First-principles data

According to HSE, a (001) film of Nb2VC2 (about 11 Å thick (on the ordered crystal's own axes), with Cr for the outermost V) (remark: doubtful) has a WF of 3.71 eV.

According to PBEsol+SOC, a Heusler Rh₂NiSn(110) slab (4.3 Å slab) has a WF of 4.75 eV.

At the GGA-PBEsol level, a tetragonal Fe₂Co₂Ni(110) slab (I4mm) (6.9 Å slab) shows a WF of 4.76 eV.

According to BEEF-vdW, a 2D sheet of monoclinic NiTa₂S₆ (C2/m) (1L) has a WF of 5.85 eV.